ordered Mg0.25Cd0.5Zn0.25Se [No. 82]
functional: DFT-HSE06
calculated band-gap energy: 2.18 eV

Mg3CoO4 [No. 221]
functional: r²SCAN+U+rVV10
heat of formation: -2.60 eV atom⁻¹

Rb6Cu3Mn2TaSe4S8 [No. 70]
functional: DFT-r2SCAN
heat of formation: -1.03 eV atom⁻¹

RbY3F10(111) [No. 225]
functional: r²SCAN+rVV10
ionisation potential from a semi-local functional: 8.84 eV
semi-local DFT electron affinity (EA): 1.21 eV

K2Pt8P(011) [No. 38]
functional: DFT-PBEsol
surface energy σ: 1.24 J m⁻²

NaCu3Pt4O12 [No. 204]
functional: DFT-r2SCAN
heat of formation: -0.73 eV atom⁻¹

KAlAs2S5 [No. 1]
functional: DFT-r2SCAN
B_0: 18 GPa

SrCuZnGaS4 [No. 82]
functional: DFT-r2SCAN
heat of formation: -1.12 eV atom⁻¹

Ni2Pt3Si3 [No. 55]
functional: DFT-r2SCAN
heat of formation: -0.44 eV atom⁻¹

T′-La2CuO4 [I4/mmm]
functional: DFT-r2SCAN
largest atom-resolved magnetic moment: 0.48 Bohr magnetons
net magnetization: 0.00 T
E(lowest non-FM order) − E(FM): -41 meV per magnetic atom
measured: La2CuO4 (Cmce): ordered moment 0.5 μB (for Cu, neutron diffraction)

TaSe [No. 166]
functional: r²SCAN+D4
exfoliation energy per unit area: 18.5 meV Å⁻²

CsZr4N5 [No. 166]
functional: the RPA on the rivals' mixture (on r²SCAN's orbitals)
ΔE_RPA relative to the competing phase mixture: 12 meV atom⁻¹